Crystal	Case	Theory	Remark	Result
antipolar orthorhombic (Pbca) ZrO2 with In on 12.5% of the cation sites and Nb on 12.5% of the cation sites	stress-free, one quasi-random Zr24In4Nb4O64 cell	DFT-PBEsol	not checked against measurements	calculated band gap (counting any defect levels) 3.07 eV
polar orthorhombic (Pca21) ZrO2 with Ca on 3.12% of the cation sites and Mo on 3.12% of the cation sites	stress-free, one quasi-random Zr30CaMoO64 cell, uniform polarization reversal through the tetragonal structure	HSE06 on r2SCAN+rVV10 geometries	-	calculated band gap (at the transition state) 3.44 eV
wurtzite AlN with Mg on 8.33% of the cation sites and O on 8.33% of the anion sites	0 GPa, Al44Mg4N44O4 quasirandom supercell, single configuration	HSE06 on r2SCAN+rVV10 geometries	this method missed its lab check	calculated band gap (counting any defect levels) 5.12 eV
Ca-doped tetragonal (P42/nmc) HfO2 with Ca on 3.12% of cation sites and compensating vacancies on 1.56% of O sites	0 GPa, Hf31CaO63 quasirandom supercell, single configuration	DFT-PBEsol	not checked against measurements	calculated band gap (counting any defect levels) 4.23 eV
TiO2 in its rutile form	(110) film clamped to the lattice of IrO2, space group Cmm2	HSE06 on r2SCAN+rVV10 geometries	not checked against measurements	calculated band gap 3.68 eV
Sc-doped polar orthorhombic ZrO2 (Pca2₁) with Sc on 6.25% of cation sites and charge-compensating vacancies on 1.56% of O sites	polar-phase (001) in-plane lattice, ε_∥ = -1%, this phase in its lowest-energy epitaxial orientation, single quasirandom Zr30Sc2O63 supercell	DFT (LDA)	not checked against measurements	calculated band gap (counting any defect levels) 3.37 eV
non-centrosymmetric orthorhombic HfO2 (Pca2_1) with a cation-site Al fraction of 12.5%, a compensating O-site vacancy fraction of 3.12% and dopant clustering on adjacent sites	stress-free conditions, Hf28Al4O62 computational cell, concerted polarization reversal of the whole cell via the tetragonal state	HSE06 on r2SCAN+rVV10 geometries	the tetragonal structure is distorted	calculated band gap (at the transition state) 5.70 eV
wurtzite ZnO containing 50 at.% magnesium relative to total cations	0 GPa, Zn24Mg24O48 quasirandom supercell, single configuration	DFT-HSE06	this method missed its lab check	calculated band gap (counting any defect levels) 3.67 eV
polar orthorhombic (Pca21) HfO2 with Ba on 3.12% of the cation sites and compensating vacancies on 1.56% of the O sites	(111) film at 0% biaxial strain, one quasi-random Hf31BaO63 cell	HSE06 on r2SCAN+rVV10 geometries	not checked against measurements	calculated band gap (counting any defect levels) 5.58 eV
perovskite-type SrTiO3 with 1 Ti and 1 vacancy, both on the Sr sublattice, per 8 formula units	space group P1, fully optimized lattice, most stable atomic arrangement found	DFT-PBEsol	not checked against measurements; functionals give different space groups	calculated band gap 2.07 eV
w-ZnO	film orientation (0001), biaxial strain ε = +2%	HSE06 on r2SCAN+rVV10 geometries	this method missed its lab check	calculated band gap 2.57 eV
antipolar orthorhombic (Pbca) HfO2 with Co on 3.12% of the cation sites and compensating vacancies on 1.56% of the O sites	stress-free, one quasi-random Hf31CoO63 cell	DFT-r2SCAN	not checked against measurements	calculated band gap (counting any defect levels) 2.20 eV
layered hexagonal (held flat) GaN with Y on 8.33% of the cation sites	clamped to the wurtzite phase's (0001) plane at -1% biaxial strain, one quasi-random Ga44Y4N48 cell	DFT-PBEsol	the same calculation in HSE06 missed its lab check	calculated band gap (counting any defect levels) 1.86 eV
rutile TiO2 with 1 Ge for Ti in 8 formula units	(110) film clamped to the lattice of MoO2, space group Cm	HSE06 on r2SCAN+rVV10 geometries	not checked against measurements; for one orientation of the dopants	calculated band gap 3.71 eV
HfO2:(Y,Nb) in the polar Pca2₁ phase, on 3.12% and 3.12% of cation sites respectively	all stresses relaxed to zero, one SQS model Hf30YNbO64, homogeneous (not domain-wall) switching with polar and spacer layers swapped	HSE06 on r2SCAN+rVV10 geometries	another path to the same state is lower	calculated band gap (at the transition state) 5.08 eV
Ca-Zr co-doped wurtzite Al0.75Sc0.25N with 2.08% Ca and 2.08% Zr on the cation sites	fully relaxed, one Al34Sc12ZrCaN48 SQS, lowest unconstrained polarization switching pathway found for 48 f.u.	HSE06 on r2SCAN+rVV10 geometries	-	calculated band gap (at the transition state) 4.01 eV
AP-stacked WSe2/MoSe2 vdW heterobilayer (bottom → top, AbA BaB)	stacking listed bottom to top, anions in uppercase, layers strained to a common in-plane lattice constant	rev-vdW-DF2 with spin-orbit coupling	not checked against measurements	calculated band gap 1.00 eV
polar orthorhombic (Pca21) Hf0.5Zr0.5O2 with Ca on 3.12% of the cation sites and compensating vacancies on 1.56% of the O sites	(111) film at +1% biaxial strain, one quasi-random Zr16Hf15CaO63 cell, uniform polarization reversal with the polar and spacer layers swapping roles	HSE06 on r2SCAN+rVV10 geometries	-	calculated band gap (at the transition state) 5.47 eV
5-layer stack of WSe2 in AbA CaC AbA BaB AbA stacking	atomic planes listed from the bottom, A/B/C for anions and a/b/c for cations	HSE06 on r2SCAN+rVV10 geometries	not checked against measurements	calculated band gap 1.62 eV
polar orthorhombic (Pca21) Hf0.5Zr0.5O2 with Er on 6.25% of the cation sites and compensating vacancies on 1.56% of the O sites	stress-free, one quasi-random Hf15Zr15Er2O63 cell	DFT-HSE06	not checked against measurements; 4f levels left out	calculated band gap (counting any defect levels) 4.97 eV
antipolar Pbca phase of ZrO2 with 6.25% Ce substitution on the cation sublattice	0 GPa, Zr30Ce2O64 quasirandom supercell, single configuration	DFT-PBEsol	not checked against measurements	calculated band gap (counting any defect levels) 2.24 eV
Mg-doped tetragonal (P42/nmc) HfO2 with Mg on 3.12% of cation sites and compensating vacancies on 1.56% of O sites	polar-phase (111) in-plane lattice, ε_∥ = +2%, this phase in its lowest-energy epitaxial orientation, single quasirandom Hf31MgO63 supercell	HSE06 on r2SCAN+rVV10 geometries	not checked against measurements; the tetragonal cell is distorted, and is tetragonal only on average	calculated band gap (counting any defect levels) 5.74 eV
ML PtS2/ML Ga2S3 vdW heterostructure (Ga2S3 in the polar α-In2Se3 phase)	1×1/1×1 stacking, polar layer strained to match, polarization pointing toward PtS2 on its tetrahedral side	rev-vdW-DF2	not checked against measurements	calculated band gap 0.83 eV
3-layer stack of InSe in AbbA CaaC AccA stacking	atomic planes listed from the bottom, A/B/C for anions and a/b/c for cations	HSE06 on r2SCAN+rVV10 geometries	not checked against measurements	calculated band gap 1.65 eV
polar orthorhombic Hf0.5Zr0.5O2 containing Sn on 6.25% of cation sites and uncompensated V_O on 1.56% of O sites	0 GPa, Hf15Zr15Sn2O63 quasirandom supercell, single configuration	DFT-HSE06	not checked against measurements	calculated band gap (counting any defect levels) 3.68 eV
yttrium- and silicon-doped Pca2_1 HfO2 with the two dopants on 6.25% and 3.12% of the cation sites respectively and 1.56% of the O sites vacant for charge compensation	0 GPa, Hf29Y2SiO63 quasirandom supercell, single configuration	DFT-HSE06	not checked against measurements	calculated band gap (counting any defect levels) 5.66 eV
La-doped polar orthorhombic ZrO2 (Pca2₁) with La on 6.25% of cation sites and charge-compensating vacancies on 1.56% of O sites	(001) film, 0% biaxial strain, one Zr30La2O63 SQS	r2SCAN+rVV10	not checked against measurements	calculated band gap (counting any defect levels) 3.84 eV
bismuth-doped HfO2, antipolar orthorhombic phase (Pbca), 6.25% of cation sites doped, 1.56% of oxygen sites vacant as compensation	0 GPa, Hf30Bi2O63 quasirandom supercell, single configuration	HSE06 on r2SCAN+rVV10 geometries	not checked against measurements	calculated band gap (counting any defect levels) 3.61 eV
layered hexagonal ZnO doped with 8.33 cat% Cd, held flat	0 GPa, Zn44Cd4O48 quasirandom supercell, single configuration	DFT-PBEsol	the same calculation in HSE06 missed its lab check	calculated band gap (counting any defect levels) 0.77 eV
tetragonal P42/nmc phase of ZrO2 with Al (6.25% of cation sites) and Sc (6.25% of cation sites), charge-balanced by vacancies on 3.12% of the O sublattice	0 GPa, Zr28Al2Sc2O62 quasirandom supercell, single configuration	DFT-PBEsol	not checked against measurements; the tetragonal cell is distorted, and is tetragonal only on average	calculated band gap (counting any defect levels) 3.80 eV
antipolar Pbca phase of HfO2 with 6.25% of the cations replaced by Gd, another 3.12% by Ti and 1.56% of the O atoms removed for charge compensation	0 GPa, Hf29Gd2TiO63 quasirandom supercell, single configuration	DFT (LDA)	not checked against measurements; 4f levels left out	calculated band gap (counting any defect levels) 3.23 eV
polar orthorhombic (Pca21) ZrO2 with Sr on 3.12% of the cation sites and compensating vacancies on 1.56% of the O sites	(111) film at -1% biaxial strain, one quasi-random Zr31SrO63 cell, uniform polarization reversal with the polar and spacer layers swapping roles	HSE06 on r2SCAN+rVV10 geometries	-	calculated band gap (at the transition state) 5.22 eV